DFT results

[DFT-r2SCAN] Zr4Au3In in P4/mmm: Zr-site μ_spin magnitude (incl. SOC) = 0.38 μ_B